bixbyite In₂O₃ (space group Ia3̄, #206), N–Ti defect pair (N_O–Ti_In), charge +1, spin 1/2, on the In site with 6 O at a mean 2.19 Å, about C1 symmetry, nucleus: In with 5 O at 2.18 to 2.21 Å and 1 N at 2.28 Å, 2.28 Å from the atom with the most spin
functional: DD-PBE0 on HSE06 geometries
remark: this charge is never the stable one; the isotropic part lacks core polarization
isotropic hyperfine coupling constant a_iso for ¹¹⁵In: -120 MHz
b(¹¹⁵In) (A∥ = a + 2b): 2.06 MHz

zinc-blende InP (space group F-43m), Fe on In's site, charge -1, spin 2, about D2d symmetry, nucleus: In with 4 P at 2.54 to 2.57 Å, 4.13 Å from the atom with the most spin, mean of 8 alike
functional: r2SCAN on HSE06 geometries
remark: the isotropic part lacks core polarization; in a test radical the isotropic part was over 25% off the all-electron value
isotropic hyperfine coupling constant a_iso for ¹¹⁵In: 7.31 MHz
b(¹¹⁵In) (A∥ = a + 2b): 0.74 MHz